First-principles data

Compound & Symmetry & Method & Modulus of elasticity in shear [GPa] & Young's modulus E [GPa] & observed \\
\hline
NaCa$_2$Y$_2$AsS$_4$ & C2/m & r2SCAN+rVV10 & 43 & 105 & - \\
ordered W$_{0.5}$Mo$_{1.5}$N$_3$ & P6$_3$/mcm & r²SCAN & 199 & 479 & - \\
Sc$_3$Se$_4$ & C2/m & r2SCAN+rVV10 & 44 & 106 & - \\
AlB$_2$ & P6/mmm & r²SCAN & 125 & 309 & Young's modulus 412 GPa \\
BaAu2Ge2 & I4/mmm & r²SCAN & 31 & 81 & - \\
Ti$_2$VN$_3$ & P$\bar{3}$m1 & r²SCAN & 185 & 454 & - \\
Zn$_2$SiS$_4$ & I$\bar{4}$ & r2SCAN+rVV10 & 34 & 85 & - \\
Ti$_4$ON$_4$ & I4/m & r²SCAN & 169 & 414 & - \\
Fe$_2$Co & C2/m & r²SCAN & 107 & 273 & - \\
VO$_2$F & Cmm2 & r2SCAN+U & 22 & 52 & - \\
Sc$_3$BiSb$_2$ & Cmcm & r²SCAN & 41 & 103 & - \\
MnSi & P4/mmm & r²SCAN & 72 & 183 & - \\
Cu$_4$Mn$_{13}$Al$_{11}$Te$_{32}$ & P$\bar{4}$ & r2SCAN+rVV10 & 15 & 40 & - \\
Cd$_5$P$_2$I$_4$ & Pm & r2SCAN+rVV10 & 9 & 24 & - \\
SrLaTiTaO$_4$N$_2$ & P1 & r²SCAN & 98 & 245 & - \\
Zn$_2$OSe & I$\bar{4}$2d & r²SCAN & 35 & 95 & - \\